Calculated properties

With transition-state theory on optB88-vdW//r2SCAN+rVV10, we obtain for the reaction AlCl3 → AlCl2* + Cl* at a full inhibitor layer of aniline (bound by aniline → C6H6N* + ½ H2; 2.0 per nm²) on bare tungsten(110) (1.48 nm² cell, gas at 10 Pa) (remark: not checked against measurements; with estimated vibrations) an Ea(from adsorbed state, 250 °C) in the Arrhenius rate law of 0.26 eV, a log10(k/s⁻¹) from the adsorbed state at 250 °C of 10.5, a log kb (base 10, backward reaction, s⁻¹) at 250 °C of 9.5 and a log10(r_fwd / s⁻¹) per site at 250 °C, reverse reaction neglected of 4.3. Calculations on a substitutional P impurity at the Si site in β-silicon nitride (charge +1, no free-carrier scattering, averaged over directions) with HSE06 (partly with r2SCAN force constants) + T-matrix and Boltzmann transport (remark: the same calculation in r2SCAN missed its lab check on dopants that give free carriers; the defect's scattering is probably a little low; this method makes the pure crystal's conductivity far too high) yield a lattice thermal conductivity at 300 K for a defect concentration of 1 × 10¹⁷ cm⁻³ of 204 W/mK, a phononic thermal conductivity at 300 K with 1 × 10¹⁸ defects per cubic centimeter of 204 W/mK, a kL (300 K, defect conc. 1e19 cm⁻³) of 202 W/mK, a lattice thermal conductivity at 300 K for a defect concentration of 1 × 10²⁰ cm⁻³ of 187 W/mK and a phononic thermal conductivity at 300 K with 1 × 10²¹ defects per cubic centimetre of 126 W/mK. Calculations on a free-standing (010) film of 3 cation layers cut from monoclinic (P21/c) ZrO2 (bare) with HSE06 on r2SCAN+rVV10 geometries (remark: not checked against measurements; it may have no barrier to the lower form; only metastable; the k-mesh can miss a band edge) yield a VBM depth below the mean vacuum level of the two faces of 8.47 eV, a χ (mean of both faces) of 3.22 eV and a computed E_gap (counting any surface states) of 5.25 eV. Calculations on Bi_As at the (111) intrinsic stacking fault in InAs (indium arsenide) (space group F-43m) (charge 0, relative to its site in the bulk) with PBEsol on rescaled r2SCAN geometries (VASP) (remark: not checked against measurements) yield a site energy E_site in hexagonal (ABA) stacking at a distance of 0.4 Å from the central plane of the fault in the anion-face direction of -0.007 eV and a site energy ΔE in a hexagonal (h) stacking environment, 3.1 Å from the centre of the planar defect towards the cation-terminated face of -0.005 eV. With HSE06 ΔSCF on r2SCAN geometries, we obtain for a substitutional Ga atom paired with an interstitial Cu atom in silicon-I (charge 0, atom: Cu with 1 Ga at 2.39 Å and 9 Si at 2.47 to 2.81 Å, part of the defect) (remark: such values missed their lab check, which had only other elements; one k-point can split like atoms by about 0.3 eV) a Cu 2p XPS chemical shift vs. interstitial Cu (q = +1) of -0.60 eV. With DFT-PBEsol, we obtain for Zr4Al3 (space group P6/mmm) (r2SCAN structure) a mean Fermi velocity vF of 4.97 ×10⁵ m/s. Calculations on the gas-phase dissociative electron attachment e⁻ + W(OMe)2 → W(OMe)⁻ + OCH3 with r2SCAN-D4//ωB97X-D3(BJ) (remark: not checked against measurements; a ground state's spin is unsure) yield a thermochemical threshold Eth(0 K) of 4.12 eV. Calculations on CHCHCHC(ads) on Mo3Si(110) with Si termination with RPBE//rev-vdW-DF2 (remark: the same calculation in rev-vdW-DF2 missed its lab check) yield an E_f (vs. CH4(g), H2(g)) of 5.71 eV. With r2SCAN+rVV10//rev-vdW-DF2, we obtain for SiH3SiHSiH3 adsorbed at the Ru/Si-terminated (110) face of CsCl-type RuSi (remark: the same calculation in rev-vdW-DF2 missed its lab check; a bond is so stretched that an adsorbate may be little more than its pieces; some starts fell apart, so it may be short-lived) an E_f (vs. SiH4(g), H2(g)) of -3.45 eV. With scalar-relativistic CCSD(T), we obtain for an isolated neutral Cl–Hf atom pair (lowest electronic state found, head-on collision, by centre-of-mass energy) (remark: not checked against measurements; lacks spin-orbit coupling, which matters here) a r_min at 1 eV of 1.729 Å, a r_min at 3 eV of 1.673 Å, a r_min at 10 eV of 1.537 Å, a r_min at 30 eV of 1.334 Å and a r_min at 100 eV of 1.060 Å. With DFT-HSE06, we obtain for a substitutional O impurity at the C site paired with a C vacancy defect in beta-silicon carbide (3C polytype, charge +1, spin 1/2, about Cs symmetry, nucleus: Si with 4 C at 1.88 to 1.89 Å, 3.05 Å from the atom with the most spin, mean of 2 alike) (remark: the isotropic part lacks core polarization) a ²⁹Si principal hyperfine coupling constant (smallest in magnitude) of -13.8 MHz, a ²⁹Si A-tensor principal component of second-largest magnitude of -14.3 MHz and a ²⁹Si A-tensor eigenvalue of greatest magnitude of -21.2 MHz. Calculations on the gas-phase reaction MoOCl3 → MoCl3 + O with a collision-limit estimate on ωB97M(2)//PBE0-D3(BJ) with Lindemann falloff (remark: not checked against measurements) yield an upper bound on the rate constant as log10(k/s⁻¹), 300 °C, 100 Pa N2 of -39.0. With r2SCAN ΔSCF on r2SCAN+rVV10 geometries, we obtain for a surface Y atom (bonded to 6 O, and to Cl of the adsorbate; 1.6 Å below the adsorbate-free surface's top heavy atom) beside the adsorbed product of the step O-H* + HfCl4 → O-HfCl3* + HCl on hydroxylated bixbyite Y2O3(111), with 3.1 bridging OH per nm² (coverage 0.52 per nm²) (remark: its lab check passed, but had no case like this; the product may have lower forms; less sure for a transition metal in a compound) an Y 3d5/2 BE shift from the substrate signal of 0.24 eV, an Y 3d5/2 core-level shift excluding final-state screening, relative to the same line of the substrate of 0.30 eV and a final-state contribution to the Y 3d5/2 core-level shift relative to the substrate peak of -0.06 eV. Calculations on W(CO)6/a-HfO2 with 6.7 surface OH groups per nm² (coverage 0.84 per nm², intact) with ωB97M-V//r2SCAN+rVV10 (remark: not checked against measurements; one small patch, and a learned potential made the glass) yield an adsorption energy, negative when adsorption is favourable of -0.82 eV. Calculations on the gas-phase reaction ZnHEt → Zn + C2H6 with PBE0-D3(BJ) (remark: not checked against measurements) yield an enthalpy of reaction at 298 K of -46.0 kJ mol⁻¹ and a ΔrS(298 K, 1 bar) of 91 J/(mol K). Calculations on gaseous Mo(NtBu)(NMe2)2 (name: (tert-butylimido)bis(dimethylamido)molybdenum) with binary-encounter-Bethe (BEB) theory on Hartree-Fock orbitals with an ωB97M-V threshold (remark: not checked against measurements; Hartree-Fock's electronic state may differ from DFT's; a ground state's spin is unsure) yield an electron-impact ionisation rate coefficient for Maxwellian electrons at kT = 2 eV of 2.5e-15 m³/s, an electron-impact ionisation rate coefficient for Maxwellian electrons at kT = 3 eV of 1.2e-14 m³/s, an electron-impact ionisation rate coefficient for Maxwellian electrons at kT = 5 eV of 5.5e-14 m³/s and an electron-impact ionisation rate coefficient for Maxwellian electrons at kT = 10 eV of 2.5e-13 m³/s. Calculations on Ta (tantalum) (space group Im-3m) (under a constant hydrostatic pressure of 4 GPa, in tension along [111], other stresses relaxed, stress and strain counted from the hydrostatic state) with DFT-r2SCAN (remark: the structure may change to another form before the highest stress; past the first instability in r2SCAN) yield a true stress in tension at 37.5% strain of 32.7 GPa, a true stress in tension at 40% strain of 32.2 GPa and a true stress in tension at 42.5% strain of 30.3 GPa. With DFT-HSE06, we obtain for Y on Mo's site in 2H-MoSe2 (space group P63/mmc) (with the pure elements as reservoirs) (remark: a hybrid suits this metal reservoir poorly; not checked against measurements) a defect formation energy with EF halfway between the VBM and CBM of -0.08 eV, a favored charge state for the Fermi level at the gap center of -1 e, a formation energy at the VBM for charge state 0 of 0.33 eV, a formation energy at the VBM for charge state -1 of 0.63 eV, a formation energy at the VBM for charge state -2 of 1.39 eV and a formation energy at the VBM for charge state -3 of 2.76 eV. Calculations on NbH adsorbed on Si-terminated NbSi2(10-12) with rev-vdW-DF2 (remark: the surface itself rearranges) yield a shortest interfacial Nb–Si bond, adsorbate Nb to surface Si of 2.53 Å, a minimum Nb-Nb bond length between adsorbate and surface of 2.69 Å, a shortest interfacial H–Nb bond, adsorbate H to surface Nb of 1.96 Å and a Nb-H bond length of the adsorbed species of 2.07 Å. With PBE0-D3(BJ)//ωB97X-D3(BJ), we obtain for the gas-phase dissociative electron attachment e⁻ + InMe2(acac) → InMe2⁻ + acac (acac: acetylacetonato) (remark: not checked against measurements) a thermochemical threshold Eth(0 K) of 2.83 eV. Calculations on Zr-doped rutile TiO2 (1 Zr replacing Ti in 8 formula units) ((101) film clamped to the lattice of MoO2, space group P1) with DFT-PBEsol (remark: not checked against measurements; for one orientation of the dopants) yield a strain energy referenced to the fully relaxed, stress-free cell of 49.1 meV per formula unit, an average in-plane stress (tensile positive) of 7.1 GPa, a film in-plane strain set through the basal cell parameter (positive in tension) of 4.56 % and a c-parameter misfit strain imposed on the film plane (+ tensile, − compressive) of -6.96 %. With ωB97X-D3(BJ), we obtain for gaseous Si(NMe2)2(OiPr)⁻ (singlet, anion of: bis(dimethylamido)(isopropoxo)silicon) a Hirshfeld charge on Si of 0.03 e, a Hirshfeld charge of the most electron-rich dimethylamido ligand of -0.35 e, a highest Hirshfeld charge on an NMe2 ligand of -0.33 e and a net charge on the O-i-Pr group from Hirshfeld population analysis of -0.34 e. Calculations on interstitial C at the metastable form of the coincidence interface of Al-terminated θ-CuAl2(001) with Ta-terminated WC-type TaN(0001) (one solute atom per 1.08 nm², matched at 3:15 surface cells, rotated by 15°, TaN strained by 0.1% and -3.7%) with DFT-PBEsol (remark: the same calculation in r2SCAN missed its lab check; an idealized interface, with no sites tried inside the TaN; the clean interface may be only metastable; the conductor would break within itself first; the fracture surfaces are metastable) yield a free-surface minus interface segregation energy per solute atom (Rice-Wang, negative = embrittling), with the solute on the CuAl2 fracture surface of -0.43 eV. Calculations on an isolated neutral B–Cd atom pair (lowest electronic state found, head-on collision, by centre-of-mass energy) with scalar-relativistic PBE0 (remark: not checked against measurements) yield a r_min at 1000 eV of 0.3918 Å and a r_min at 3000 eV of 0.2491 Å. Calculations on Zn-Zr co-doped wurtzite AlN with 8.33% Zn and 8.33% Zr on the cation sites ((0001) film at +1% biaxial strain, one quasi-random Al40Zn4Zr4N48 cell) with r2SCAN+rVV10 yield a V/N_cation of 22.01 Å3, an axial ratio c/a of 1.557, a mean u parameter of 0.3886 and a half the trace of the in-plane stress tensor (tensile positive) of 4.0 GPa. Calculations on an interstitial H atom in cubic aluminum arsenide (in its lowest form at each charge) with DFT-HSE06 (remark: it may have changed its form; not checked against measurements) yield a charge transition level ε(+1/-1) relative to the VBM at -2% biaxial strain in the (001) plane, most favorable defect orientation of 0.912 eV. Calculations on a neutral N atom on Si's site in H-covered 4H-SiC(000-1) (0.98 nm² cell) with HSE06-D3(BJ)//r2SCAN+rVV10 (remark: r2SCAN+rVV10 missed its lab check; includes a rearrangement of the surface; the dopant has lost some of that site's bonds) yield a segregation energy from the sixth atomic layer to the second atomic layer (negative if favourable) of -1.06 eV and a segregation energy from the sixth atomic layer to the fourth atomic layer (negative if favourable) of -0.12 eV. With r2SCAN-D4/SMD//B3LYP-D4 with 12 explicit outer waters, we obtain for the aqueous complexation reaction [Al(H2O)6]³⁺ + C6H8N3O2⁻ = [Al(C6H8N3O2)(H2O)3]²⁺ + 3 H2O (ligand, in any protonation state: L-histidinate) (remark: the same calculation in ωB97M-V/SMD missed its lab check; the method's mean absolute error on like measurements is 1.9 log units) a log K for binding at 25 °C of 7.6. With PBEsol ΔSCF on r2SCAN+rVV10 geometries, we obtain for a C atom (in a molecule with no bond to the surface; bonded to H and 2 C; one of 5 alike) of intact adsorbed SiPh(OMe)3 on amorphous SiO2 with 4.1 Si-CH3 groups/nm² (coverage 0.69 per nm²) (remark: not checked against measurements; one small patch, and a learned potential made the glass) a core-level C 1s binding-energy shift (relative to C bonded to H and 2 C in gaseous SiPh(OMe)3, 1.39 and 1.39 Å from its heavy neighbours) of -1.13 eV. With DFT (LDA), we obtain for (V, N) co-doped rutile TiO2 with 1 V replacing Ti and 1 N replacing O in 8 formula units (lowest arrangement found, stress-free, space group Cm, the ideal rutile cell's axes a ≤ b) (remark: not checked against measurements; the cell is polar, so this may be a frozen ferroelectric's response; undoped rutile TiO2 comes out much too soft; includes local shifts around the defects) an ionic polarisation (point-charge model, formal valences) of 18.6 μC cm⁻². With HSE06 on r2SCAN geometries, we obtain for a Ga atom (neighbours O at 1.87, 1.89, 1.91 and 1.94 Å; nearest metal Zn at 3.16 Å; 1.93 Å from the defect) at an O vacancy (charge +1; the missing O was bonded to 2 Ga and 2 Zn; nearest metals Ga at 1.8 Å, Ga at 1.9 Å, Zn at 2.5 Å, Zn at 2.7 Å and Zn at 3.3 Å) in amorphous In-Ga-Zn oxide (In:Ga:Zn = 1:1:4) (remark: a learned potential made the glass; it may ionize in a larger cell; this form is never the stable one in HSE06) a Ns↑ − Ns↓ in the atom's PAW sphere of 0.009 electrons, a p-orbital spin population in the atom's PAW sphere of 0.008 electrons and a net spin of d character in the atom's projector augmented-wave sphere of 0.004 electrons. Calculations on an O atom (neighbours Zn at 1.95 Å (which has 4 O), Zn at 1.98 Å (5 O), In at 2.16 Å (6 O), Zn at 2.17 Å (5 O); H at 2.28 Å; 2.28 Å from the defect) at interstitial H (charge 0; as H on metal; nearest metals Zn at 1.7 Å, Zn at 2.3 Å, In at 2.7 Å, Ga at 2.7 Å and Zn at 3.0 Å) in amorphous In-Ga-Zn-O (In:Ga:Zn = 1:1:2) with LAK on r2SCAN geometries (remark: a learned potential made the glass; this form is never the stable one in HSE06) yield a ¹⁷O Fermi contact term of -46.0 MHz, a ¹⁷O hyperfine tensor eigenvalue closest to zero of -17.0 MHz, an intermediate-magnitude principal component of the oxygen-17 hyperfine interaction of -18.0 MHz and a ¹⁷O hyperfine coupling Azz (largest-magnitude principal value) of -104 MHz.